Computed values

Q: What does optB88-vdW//rev-vdW-DF2 give for NH2 adsorbed on Ru(0001) precovered with 2.0 CH2CHCHCH2 per nm² (1.02 nm² cell) (remark: the same calculation in rev-vdW-DF2 missed its lab check on clean surfaces)?
A: The formation energy with NH$_3$(g) and H$_2$(g) as reference states is -0.61 eV and the adsorption energy difference from the bare surface (positive if weaker) is 0.12 eV.

Task: estimate the rev-vdW-DF2 result for BCl on the (321) surface of molybdenum (remark: this method missed its lab check; some starts fell apart, so it may be short-lived).
Answer: formation energy referenced to gas-phase BH$_3$, HCl and H$_2$ -3.00 eV